[r²SCAN+rVV10] Ta4Si3GeS4 (I-42m, no. 121): density of states within about 0.4 eV of the Fermi level = 0.382 states/eV per atom
[r²SCAN+rVV10] TiTaNb2Ge2 (P4mm): density of states within about 0.4 eV of the Fermi level = 0.459 states/eV per atom